{"formula": "TiNbNi", "sg": "Fmmm", "xc": "optPBE-vdW", "remark": "doubtful: it includes the strain energy of another functional's geometry", "formation energy per atom [eV per atom]": -0.25}
{"formula": "Cs₂Pb₂BrCl₅", "sg": "Cm, no. 8", "xc": "GGA-PBEsol", "formation energy per atom [eV per atom]": -1.54}